Computed values

Q: What does HSE06 give for CsHgBiF6 (P312)?
A: The computed largest spacing between adjacent energy levels near the Fermi level is 4.929 eV and the computed highest occupied to lowest unoccupied eigenvalue gap is 4.929 eV.

Task: estimate the r2SCAN+rVV10 result for TiPbLa₂O₆ (R3, #146).
Answer: computed largest spacing between adjacent energy levels near the Fermi level 2.599 eV and computed highest occupied to lowest unoccupied eigenvalue gap 2.599 eV